Computed values

With DFT (r2SCAN), we obtain for Sr3Zn (space group P4/mmm, #123) an electrical resistivity at 300 K of 24.7 uOhm cm.
With DFT (PBEsol), we obtain for InSc2Hf (space group P4/mmm, #123) an electrical resistivity at 300 K of 39.0 uOhm cm.
With DFT (r2SCAN), we obtain for TiTa2AlC2 (space group P6_3/mmc, #194) (in the unit cell of TiMo2AlC2) an electrical resistivity at 300 K of 18.1 uOhm cm.
With DFT (PBEsol), we obtain for Pt3Cd2Cu (space group P-3m1, #164) an electrical resistivity at 300 K of 6.7 uOhm cm.
Calculations on Sr2AuCu (space group R3m, #160) with DFT (PBEsol) yield an electrical resistivity at 300 K of 14.0 uOhm cm.
Calculations on SrPd7 (space group Fm-3m, #225) (in the unit cell of CaPd7) with DFT (PBEsol) yield an electrical resistivity at 300 K of 17.2 uOhm cm.
Calculations on HfZrCN (space group Pmma) with DFT (PBEsol) yield an electrical resistivity at 300 K of 30.0 uOhm cm.
Calculations on TiMo2 (space group P4/nmm) with DFT (PBEsol) yield an electrical resistivity at 300 K of 32.2 uOhm cm.
Calculations on Lu2Ga (space group I4/mmm, #139) (in the unit cell of Y2Ga) with DFT (r2SCAN) yield an electrical resistivity at 300 K of 40.2 uOhm cm.
Calculations on Mg6Al2N (space group Fm-3m, #225) with DFT (r2SCAN) yield an electrical resistivity at 300 K of 13.3 uOhm cm.
Calculations on Mo2VSi6 (space group C222, #21) with DFT (PBEsol) yield an electrical resistivity at 300 K of 33.9 uOhm cm.
Calculations on TaPdCu4 (space group F-43m) with DFT (PBEsol) yield an electrical resistivity at 300 K of 40.6 uOhm cm.
Calculations on Zr2CN (space group Pmmn, #59) with DFT (r2SCAN) yield an electrical resistivity at 300 K of 13.1 uOhm cm.
With DFT (r2SCAN), we obtain for TaTiWMo (space group F-43m) an electrical resistivity at 300 K of 13.6 uOhm cm.
Calculations on Sr5Ga (space group P4/mmm, #123) with DFT (PBEsol) (remark: doubtful) yield an electrical resistivity at 300 K of 71.0 uOhm cm.
With DFT (PBEsol), we obtain for LiCu3 (space group Pmm2, #25) (in the unit cell of PdCu3) an electrical resistivity at 300 K of 5.3 uOhm cm.